Simulation summary

| Compound | Symmetry | Method | Result |
|---|---|---|---|
| ZrSn2S4Se2 | Cm | rVV10 | minimum optical phonon frequency ω$_{min}$ at the Γ point (imaginary modes negative) 38.33 cm-1 |
| ScPd$_5$P | P4/mmm | DFT (r2SCAN) | volumetric mass density 9.395 g/cc; mean nearest-neighbour distance 2.534 angstrom; a-axis lattice constant 3.950 angstrom; unit-cell edge length c 6.887 angstrom; average distance from the P site to its 8 nearest neighbors 2.430 angstrom |